Calculated properties

At the r2SCAN meta-GGA level, HfNbSb (space group Pmmn) shows an absorptive part of the interband relative permittivity at 0.5 eV of 55, an absorptive part of the interband relative permittivity at 0.75 eV of 52, an absorptive part of the interband relative permittivity at 1 eV of 39, an absorptive part of the interband relative permittivity at 1.25 eV of 28, an absorptive part of the interband relative permittivity at 1.5 eV of 24 and an absorptive part of the interband relative permittivity at 2 eV of 23. At the r2SCAN meta-GGA level, rhombohedral SrCoGe$_2$ (space group R$\bar{3}$m) shows an absorptive part of the interband relative permittivity at 0.5 eV of 19, an absorptive part of the interband relative permittivity at 0.75 eV of 31, an absorptive part of the interband relative permittivity at 1 eV of 27, an absorptive part of the interband relative permittivity at 1.25 eV of 21, an absorptive part of the interband relative permittivity at 1.5 eV of 16 and an absorptive part of the interband relative permittivity at 2 eV of 8.9. According to r2SCAN meta-GGA, monoclinic CuMgSbSe$_3$ (space group P2$_1$/m) has an absorptive part of the interband relative permittivity at 3 eV of 18 and an absorptive part of the interband relative permittivity at 5 eV of 5.9. According to r2SCAN meta-GGA, tetragonal SrZn$_6$Si$_2$ (space group P4/mmm) has an absorptive part of the interband relative permittivity at 0.5 eV of 48, an absorptive part of the interband relative permittivity at 0.75 eV of 37, an absorptive part of the interband relative permittivity at 1 eV of 42, an absorptive part of the interband relative permittivity at 1.25 eV of 37, an absorptive part of the interband relative permittivity at 1.5 eV of 32 and an absorptive part of the interband relative permittivity at 2 eV of 28.